First-principles data

Task: estimate the ωB97M-V//ωB97X-D3(BJ) result for gaseous CuCl(OH2) (name: aquachlorocopper).
Answer: change in the cation's energy on relaxing from the neutral's geometry -0.10 eV and change in the anion's energy on relaxing from the neutral's geometry (the anion is in loosely held pieces) -0.15 eV

Q: What does ωB97M-V//ωB97X-D3(BJ) give for gaseous In(OH)3 (name: trihydroxoindium)?
A: The change in the cation's energy on relaxing from the neutral's geometry is -1.08 eV and the change in the anion's energy on relaxing from the neutral's geometry is -0.91 eV.